## isolated Li⁰–Mn⁰ atom pair, lowest-energy electronic solution found, head-on encounter, energy as ECM
scalar-relativistic Hartree-Fock results
remark: not checked against measurements
distance of closest approach (at 1000 eV): 0.259 Å
distance of closest approach (at 3000 eV): 0.147 Å

## isolated F⁰–Y⁰ atom pair, lowest-energy electronic solution found, head-on encounter, energy as ECM
scalar-relativistic PBE0 results
remark: not checked against measurements
distance of closest approach (at 1 eV): 1.398 Å
distance of closest approach (at 3 eV): 1.356 Å
distance of closest approach (at 10 eV): 1.251 Å
distance of closest approach (at 30 eV): 1.084 Å
distance of closest approach (at 100 eV): 0.860 Å
distance of closest approach (at 300 eV): 0.661 Å

## isolated Be⁰–Ru⁰ atom pair, lowest-energy electronic solution found, head-on encounter, energy as ECM
scalar-relativistic PBE0 results
remark: not checked against measurements
distance of closest approach (at 1000 eV): 0.3546 Å
distance of closest approach (at 3000 eV): 0.2156 Å

## isolated Si⁰–Ni⁰ atom pair, lowest-energy electronic solution found, head-on encounter, energy as ECM
scalar-relativistic MP2 results
remark: not checked against measurements
distance of closest approach (at 30 eV): 1.096 Å
distance of closest approach (at 300 eV): 0.675 Å
distance of closest approach (at 1000 eV): 0.4572 Å
distance of closest approach (at 3000 eV): 0.3039 Å

## an isolated pair of neutral Br and Lu atoms, lowest electronic state found, head-on collision, by centre-of-mass energy
scalar-relativistic r2SCAN results
remark: not checked against measurements
distance of closest approach (at 1 eV): 1.864 Å
distance of closest approach (at 3 eV): 1.801 Å
distance of closest approach (at 10 eV): 1.654 Å
distance of closest approach (at 30 eV): 1.442 Å
distance of closest approach (at 100 eV): 1.158 Å
distance of closest approach (at 300 eV): 0.910 Å

## isolated Pd⁰–Pb⁰ atom pair, lowest-energy electronic solution found, head-on encounter, energy as ECM
scalar-relativistic r2SCAN results
remark: not checked against measurements
distance of closest approach (at 300 eV): 1.013 Å
distance of closest approach (at 1000 eV): 0.759 Å
distance of closest approach (at 3000 eV): 0.557 Å

## isolated Na⁰–Mo⁰ atom pair, lowest-energy electronic solution found, head-on encounter, energy as ECM
scalar-relativistic r2SCAN results
remark: not checked against measurements
distance of closest approach (at 1000 eV): 0.4889 Å
distance of closest approach (at 3000 eV): 0.3199 Å

## isolated Be⁰–Re⁰ atom pair, lowest-energy electronic solution found, head-on encounter, energy as ECM
scalar-relativistic LDA results
remark: not checked against measurements
distance of closest approach (at 300 eV): 0.579 Å
distance of closest approach (at 1000 eV): 0.3874 Å
distance of closest approach (at 3000 eV): 0.2481 Å

## isolated B⁰–Fe⁰ atom pair, lowest-energy electronic solution found, head-on encounter, energy as ECM
scalar-relativistic Hartree-Fock results
remark: not checked against measurements
distance of closest approach (at 3000 eV): 0.192 Å

## isolated Ca⁰–Sb⁰ atom pair, lowest-energy electronic solution found, head-on encounter, energy as ECM
scalar-relativistic r2SCAN results
remark: not checked against measurements
distance of closest approach (at 1000 eV): 0.605 Å
distance of closest approach (at 3000 eV): 0.4126 Å

## an isolated pair of neutral Ar and Sn atoms, lowest electronic state found, head-on collision, by centre-of-mass energy
scalar-relativistic r2SCAN results
remark: not checked against measurements
distance of closest approach (at 1 eV): 2.304 Å
distance of closest approach (at 3 eV): 2.036 Å
distance of closest approach (at 10 eV): 1.724 Å
distance of closest approach (at 30 eV): 1.434 Å
distance of closest approach (at 100 eV): 1.109 Å
distance of closest approach (at 300 eV): 0.833 Å

## isolated Co⁰–Zr⁰ atom pair, lowest-energy electronic solution found, head-on encounter, energy as ECM
scalar-relativistic ωB97M-V results
remark: not checked against measurements
distance of closest approach (at 1 eV): 1.627 Å
distance of closest approach (at 3 eV): 1.536 Å
distance of closest approach (at 10 eV): 1.389 Å
distance of closest approach (at 30 eV): 1.215 Å
distance of closest approach (at 100 eV): 0.995 Å
distance of closest approach (at 300 eV): 0.795 Å

## isolated Cr⁰–W⁰ atom pair, lowest-energy electronic solution found, head-on encounter, energy as ECM
scalar-relativistic Hartree-Fock results
remark: not checked against measurements; lacks spin-orbit coupling, which matters here
distance of closest approach (at 3 eV): 1.948 Å
distance of closest approach (at 10 eV): 1.583 Å
distance of closest approach (at 30 eV): 1.306 Å
distance of closest approach (at 100 eV): 1.051 Å

## isolated Zn⁰–Cs⁰ atom pair, lowest-energy electronic solution found, head-on encounter, energy as ECM
scalar-relativistic PBE0 results
remark: not checked against measurements
distance of closest approach (at 1000 eV): 0.650 Å
distance of closest approach (at 3000 eV): 0.4625 Å

## isolated Ni⁰–Se⁰ atom pair, lowest-energy electronic solution found, head-on encounter, energy as ECM
scalar-relativistic PBE0 results
remark: not checked against measurements
distance of closest approach (at 1000 eV): 0.568 Å
distance of closest approach (at 3000 eV): 0.3958 Å

## isolated V⁰–Ta⁰ atom pair, lowest-energy electronic solution found, head-on encounter, energy as ECM
scalar-relativistic ωB97M-V results
remark: not checked against measurements; lacks spin-orbit coupling, which matters here
distance of closest approach (at 1 eV): 1.663 Å
distance of closest approach (at 3 eV): 1.581 Å
distance of closest approach (at 10 eV): 1.434 Å
distance of closest approach (at 30 eV): 1.258 Å
distance of closest approach (at 100 eV): 1.038 Å

## isolated neutral Ar–Ar atom pair, lowest-energy electronic solution found, head-on encounter, energy as ECM
scalar-relativistic CCSD(T) results
remark: the same calculation in r2SCAN missed its lab check on noble gases' repulsion below 80 eV
distance of closest approach (at 1 eV): 2.428 Å
distance of closest approach (at 3 eV): 2.121 Å
distance of closest approach (at 10 eV): 1.754 Å
distance of closest approach (at 30 eV): 1.373 Å
distance of closest approach (at 300 eV): 0.718 Å
distance of closest approach (at 1000 eV): 0.4557 Å

## isolated O⁰–Ta⁰ atom pair, lowest-energy electronic solution found, head-on encounter, energy as ECM
scalar-relativistic ωB97M-V results
remark: not checked against measurements; lacks spin-orbit coupling, which matters here
distance of closest approach (at 1 eV): 1.296 Å
distance of closest approach (at 3 eV): 1.267 Å
distance of closest approach (at 10 eV): 1.190 Å
distance of closest approach (at 30 eV): 1.058 Å
distance of closest approach (at 100 eV): 0.862 Å

## isolated Si⁰–Cl⁰ atom pair, lowest-energy electronic solution found, head-on encounter, energy as ECM
scalar-relativistic LDA results
remark: not checked against measurements
distance of closest approach (at 1000 eV): 0.4208 Å
distance of closest approach (at 3000 eV): 0.2559 Å

## isolated Cl⁰–W⁰ atom pair, lowest-energy electronic solution found, head-on encounter, energy as ECM
scalar-relativistic LDA results
remark: not checked against measurements; lacks spin-orbit coupling, which matters here
distance of closest approach (at 1 eV): 1.670 Å
distance of closest approach (at 3 eV): 1.616 Å
distance of closest approach (at 10 eV): 1.490 Å
distance of closest approach (at 30 eV): 1.304 Å
distance of closest approach (at 100 eV): 1.053 Å

## isolated B⁰–Hf⁰ atom pair, lowest-energy electronic solution found, head-on encounter, energy as ECM
scalar-relativistic r2SCAN results
remark: not checked against measurements; lacks spin-orbit coupling, which matters here
distance of closest approach (at 1 eV): 1.524 Å
distance of closest approach (at 3 eV): 1.433 Å
distance of closest approach (at 10 eV): 1.255 Å
distance of closest approach (at 30 eV): 1.047 Å
distance of closest approach (at 100 eV): 0.816 Å
distance of closest approach (at 300 eV): 0.608 Å

## an isolated pair of neutral Be and Pt atoms, lowest electronic state found, head-on collision, by centre-of-mass energy
scalar-relativistic Hartree-Fock results
remark: not checked against measurements; lacks spin-orbit coupling, which matters here
distance of closest approach (at 1 eV): 1.535 Å
distance of closest approach (at 3 eV): 1.435 Å
distance of closest approach (at 10 eV): 1.253 Å
distance of closest approach (at 30 eV): 1.047 Å
distance of closest approach (at 100 eV): 0.804 Å

## isolated Li⁰–Ca⁰ atom pair, lowest-energy electronic solution found, head-on encounter, energy as ECM
scalar-relativistic PBE0 results
remark: not checked against measurements
distance of closest approach (at 1 eV): 2.226 Å
distance of closest approach (at 3 eV): 1.741 Å
distance of closest approach (at 10 eV): 1.262 Å
distance of closest approach (at 30 eV): 0.958 Å
distance of closest approach (at 100 eV): 0.642 Å
distance of closest approach (at 300 eV): 0.4192 Å

## isolated H⁰–Ru⁰ atom pair, lowest-energy electronic solution found, head-on encounter, energy as ECM
scalar-relativistic LDA results
remark: not checked against measurements
distance of closest approach (at 1 eV): 1.072 Å
distance of closest approach (at 3 eV): 1.010 Å
distance of closest approach (at 10 eV): 0.878 Å
distance of closest approach (at 30 eV): 0.709 Å
distance of closest approach (at 100 eV): 0.511 Å
distance of closest approach (at 300 eV): 0.3417 Å

## isolated Sr⁰–Ir⁰ atom pair, lowest-energy electronic solution found, head-on encounter, energy as ECM
scalar-relativistic Hartree-Fock results
remark: not checked against measurements; lacks spin-orbit coupling, which matters here
distance of closest approach (at 3 eV): 2.014 Å
distance of closest approach (at 10 eV): 1.681 Å
distance of closest approach (at 30 eV): 1.443 Å
distance of closest approach (at 100 eV): 1.182 Å

## an isolated pair of neutral Sn and Pt atoms, lowest electronic state found, head-on collision, by centre-of-mass energy
scalar-relativistic CCSD(T) results
remark: not checked against measurements; lacks spin-orbit coupling, which matters here
distance of closest approach (at 1 eV): 1.871 Å
distance of closest approach (at 3 eV): 1.818 Å
distance of closest approach (at 10 eV): 1.693 Å
distance of closest approach (at 30 eV): 1.513 Å
distance of closest approach (at 100 eV): 1.261 Å
distance of closest approach (at 300 eV): 1.011 Å

## an isolated pair of neutral Al and Bi atoms, lowest electronic state found, head-on collision, by centre-of-mass energy
scalar-relativistic LDA results
remark: not checked against measurements; lacks spin-orbit coupling, which matters here
distance of closest approach (at 1 eV): 1.889 Å
distance of closest approach (at 3 eV): 1.791 Å
distance of closest approach (at 10 eV): 1.596 Å
distance of closest approach (at 30 eV): 1.351 Å
distance of closest approach (at 100 eV): 1.065 Å

## isolated Li⁰–Na⁰ atom pair, lowest-energy electronic solution found, head-on encounter, energy as ECM
scalar-relativistic ωB97M-V results
remark: not checked against measurements
distance of closest approach (at 1000 eV): 0.1811 Å
distance of closest approach (at 3000 eV): 0.0927 Å

## an isolated pair of neutral Cs and W atoms, lowest electronic state found, head-on collision, by centre-of-mass energy
scalar-relativistic PBE0 results
remark: not checked against measurements
distance of closest approach (at 300 eV): 1.017 Å
distance of closest approach (at 1000 eV): 0.758 Å
distance of closest approach (at 3000 eV): 0.558 Å

## an isolated pair of neutral Cl and Sb atoms, lowest electronic state found, head-on collision, by centre-of-mass energy
scalar-relativistic MP2 results
remark: not checked against measurements
distance of closest approach (at 1000 eV): 0.587 Å

## isolated Ge⁰–Rb⁰ atom pair, lowest-energy electronic solution found, head-on encounter, energy as ECM
scalar-relativistic LDA results
remark: not checked against measurements
distance of closest approach (at 1 eV): 2.174 Å
distance of closest approach (at 3 eV): 1.963 Å
distance of closest approach (at 10 eV): 1.674 Å
distance of closest approach (at 30 eV): 1.393 Å
distance of closest approach (at 100 eV): 1.087 Å
distance of closest approach (at 300 eV): 0.831 Å

## isolated Ne⁰–Se⁰ atom pair, lowest-energy electronic solution found, head-on encounter, energy as ECM
scalar-relativistic LDA results
remark: not checked against measurements
distance of closest approach (at 1000 eV): 0.439 Å
distance of closest approach (at 3000 eV): 0.2884 Å